First-principles data

crystal; symmetry; functional; result
FeBi25O39; P1, No. 1; r2SCAN+U; "O 2p electron count per atom (filled states) 5.0; centre of gravity of the occupied O 2p states with respect to the top of the valence band -2.39 eV"
Nb5S8; C2/m, No. 12; r2SCAN+rVV10; "Nb 4d electron count per atom (filled states) 4.2; DOS-weighted average of E − EF over occupied Nb 4d states -3.08 eV; S 3p electron count per atom (filled states) 4.4; DOS-weighted average of E − EF over occupied S 3p states -3.86 eV"